Computed values

With r²SCAN+rVV10, we obtain for a neutral Bi atom on Si's site in Si(001)-(2×1):H at −3.0% in-plane strain (2.22 nm² surface cell) (remark: a state is metallic, and so sensitive to the k-mesh) a mean length of the Bi atom's bonds to the host (in the third atomic layer (between the dimer rows)) of 2.62 Å, a mean length of the Bi atom's bonds to the host (in the third atomic layer (under a dimer row)) of 2.61 Å, a mean length of the Bi atom's bonds to the host (in the fourth atomic layer (between the dimer rows)) of 2.62 Å, a mean length of the Bi atom's bonds to the host (in the fourth atomic layer (under a dimer row)) of 2.58 Å, a mean length of the Bi atom's bonds to the host (in the sixth atomic layer) of 2.60 Å and a mean length of the Bi atom's bonds to the host (in the ninth atomic layer) of 2.59 Å.